Simulation summary

* α-quartz SiO2 (space group P3221), P on Si's site next to a vacancy of Si, net spin 0 μB at charge -1 and 1 μB at charge -2: HSE06 + one-dimensional multiphonon theory (remark: a lower electronic state was found; one charge is never the lowest (negative U); one vibration describes it poorly; the repulsion is overstated; such values missed their lab check badly, and real capture can be far faster) σ_n(T = 300 K) for direct multiphonon capture of an electron at a defect of charge -1 2e-21 cm², σ_n(T = 150 K) for direct multiphonon capture of an electron at a defect of charge -1 4e-24 cm², σ_n(T = 450 K) for direct multiphonon capture of an electron at a defect of charge -1 4.3e-20 cm², C_n (300 K, direct multiphonon capture, defect charge q = -1 before capture) 3.4e-14 cm³/s, activation energy of the electron capture cross-section near 300 K, charge state -1 0.21 eV
* zinc-blende SiGe (space group F-43m), Ag on Si's site, an ordered alloy, net spin 1 μB at charge 0 and 2 μB at charge -1: r²SCAN + one-dimensional multiphonon theory with HSE06 coupling (remark: the spin is unsure; the carrier changes its orbital on the way; from an extrapolated curve; other routes probably dominate; such values missed their lab check badly, and real capture can be far faster) direct multiphonon hole capture cross-section at 300 K, charge state -1 1.4e-18 cm²
* InGaZnO4 (space group P2/m), vacancy of Ga next to a vacancy of O, with its cations ordered, on the O site with 2 Ga + 2 Zn neighbours at a mean 1.99 Å, net spin 1 μB at charge +2 and 2 μB at charge +1, in a metastable form at charge +2: DD-r²SCAN + one-dimensional multiphonon theory with HSE06 coupling (remark: may be a broken-symmetry spin state; one charge is never the lowest (negative U); the carrier's state changes on the way, so the curve is extrapolated; from an extrapolated curve; other routes probably dominate; such values missed their lab check badly, and real capture can be far faster) σ_n(T = 300 K) for direct multiphonon capture of an electron at a defect of charge +2 2.4e-22 cm²
* AlN (aluminium nitride), substitutional beryllium on the aluminum site (Be_Al), net spin 1 μB at charge 0 and 0 μB at charge -1: HISS + one-dimensional multiphonon theory with HSE06 coupling (remark: the carrier changes its orbital on the way; from an extrapolated curve; near or past the s-wave limit, so it only shows fast capture; such values missed their lab check badly, and real capture can be far faster) direct multiphonon hole capture cross-section at 300 K, charge state -1 2.1e-12 cm²
* monoclinic hafnium(IV) oxide (space group P21/c), defect pair of a vacant hafnium site and an interstitial hydrogen atom (Vac_Hf–H_i), net spin 1 μB at charge -2 and 0 μB at charge -3: r²SCAN + one-dimensional multiphonon theory with HSE06 coupling (remark: one charge is never the lowest (negative U); the host also self-traps holes; from an extrapolated curve; near or past the s-wave limit, so it only shows fast capture; depends on where the coupling is taken; such values missed their lab check badly, and real capture can be far faster) direct multiphonon hole capture cross-section at 300 K, charge state -3 1.3e-12 cm²
* wurtzite ZnO (space group P63mc), Tc on Zn's site, net spin 2 μB at charge +3 and 1 μB at charge +2: DD-r²SCAN + one-dimensional multiphonon theory with HSE06 coupling (remark: the spin is unsure; from an extrapolated curve; other routes probably dominate; depends on where the coupling is taken; such values missed their lab check badly, and real capture can be far faster) σ_n(T = 300 K) for direct multiphonon capture of an electron at a defect of charge +3 9.2e-18 cm²
* AlAs (aluminium arsenide), aluminum antisite on the arsenic site (Al_As), net spin 1 μB at charge -1 and 0 μB at charge -2: r²SCAN + one-dimensional multiphonon theory with HSE06 coupling (remark: other routes probably dominate; depends on where the coupling is taken; such values missed their lab check badly, and real capture can be far faster) σ_n(T = 300 K) for direct multiphonon capture of an electron at a defect of charge -1 9.5e-22 cm²
* α-aluminum(III) oxide (space group R-3c), substitutional platinum on the aluminum site (Pt_Al), net spin 1 μB at charge 0 and 2 μB at charge -1: HISS + one-dimensional multiphonon theory with HSE06 coupling (remark: other routes probably dominate; depends on where the coupling is taken; such values missed their lab check badly, and real capture can be far faster) σ_n(T = 300 K) for direct multiphonon capture of an electron at a defect of charge 0 9e-23 cm²
* 4H-carborundum, defect pair of substitutional vanadium on the silicon site and a vacant silicon site, on the hexagonal site of Si and the quasi-cubic site of Si, net spin 1 μB at charge 0 and 2 μB at charge -1: DD-r²SCAN + one-dimensional multiphonon theory with HSE06 coupling (remark: the same atoms are lower as another defect; the spin is unsure; may be a broken-symmetry spin state; other routes probably dominate; such values missed their lab check badly, and real capture can be far faster) direct multiphonon hole capture cross-section at 300 K, charge state -1 6e-23 cm²
* GaN (gallium mononitride), defect pair of substitutional iron on the gallium site and substitutional tin on the gallium site (Fe_Ga–Sn_Ga), net spin 5 μB at charge +1 and 4 μB at charge 0, in a metastable form at charge 0: DD-r²SCAN + one-dimensional multiphonon theory with HSE06 coupling (remark: other routes probably dominate; such values missed their lab check badly, and real capture can be far faster) σ_n(T = 300 K) for direct multiphonon capture of an electron at a defect of charge +1 2e-16 cm²
* A-lanthanum sesquioxide, substitutional carbon on the lanthanum site (C_La), net spin 0 μB at charge -1 and 1 μB at charge -2, in a metastable form at charge -1: DD-r²SCAN + one-dimensional multiphonon theory with HSE06 coupling (remark: it has rearranged away from the named sites; one charge is never the lowest (negative U); the same atoms are lower as another defect; such values missed their lab check badly, and real capture can be far faster) σ_n(T = 300 K) for direct multiphonon capture of an electron at a defect of charge -1 2.1e-15 cm²
* cassiterite (tin(IV) oxide), substitutional gold on the tin site (Au_Sn), net spin 1 μB at charge 0 and 2 μB at charge -1: HSE06 + one-dimensional multiphonon theory (remark: the spin is unsure; from an extrapolated curve; other routes probably dominate; depends on where the coupling is taken; such values missed their lab check badly, and real capture can be far faster) direct multiphonon hole capture cross-section at 300 K, charge state -1 1.3e-24 cm², direct multiphonon hole capture cross-section at 450 K, charge state -1 7.2e-24 cm², hole capture coefficient C_p at 300 K by direct multiphonon capture, initial charge state -1 1.3e-17 cm³/s, local Arrhenius activation energy of the cross-section for capturing a hole at charge -1, near 300 K 0.08 eV